Computed values

Y,H-codoped polar orthorhombic Hf₀.₅Zr₀.₅O₂ (Pca2₁) with Y on 3.12% of cation sites and H on 1.56% of anion sites, stress-free, one quasi-random Zr16Hf15YO63H cell, lowest unconstrained path found for polarization reversal in 32 formula units
functional: LDA
remark: not checked against measurements; its saddle is one of uniform reversal
polarisation switching barrier: 49.2 meV per formula unit

Zn/Zr co-substituted wurtzite GaN with cation-site fractions of 16.7% Zn and 16.7% Zr, (0001) film at +2% biaxial strain, one quasi-random Ga32Zn8Zr8N48 cell, uniform polarization reversal through the layered hexagonal structure
functional: r2SCAN
remark: not checked against measurements
polarisation switching barrier: 281.8 meV per formula unit
ΔE between final and initial polarization states, E_final − E_initial, with dopants kept on their original sites: -3.1 meV per formula unit
spontaneous polarisation along c, taken as half the switched charge: 111.8 μC/cm2

wurtzite GaN with Ca on 16.7% of the cation sites and Sn on 16.7% of the cation sites, stress-free, one quasi-random Ga32Ca8Sn8N48 cell, uniform polarization reversal through the layered hexagonal structure
functional: PBEsol
remark: not checked against measurements
polarisation switching barrier: 295.5 meV per formula unit
ΔE between final and initial polarization states, E_final − E_initial, with dopants kept on their original sites: -1.4 meV per formula unit
spontaneous polarisation along c, taken as half the switched charge: 119.5 μC/cm2

Sc,H-codoped polar orthorhombic Hf₀.₅Zr₀.₅O₂ (Pca2₁) with Sc on 3.12% of cation sites and H on 1.56% of anion sites, stress-free, one quasi-random Zr16Hf15ScO63H cell, uniform polarization reversal with oxygen crossing the cation planes, through Pbcm
functional: PBEsol
remark: not checked against measurements
polarisation switching barrier: 147.4 meV per formula unit
ΔE between final and initial polarization states, E_final − E_initial, with dopants kept on their original sites: 0.5 meV per formula unit
spontaneous polarisation along c, taken as half the switched charge: 66.4 μC/cm2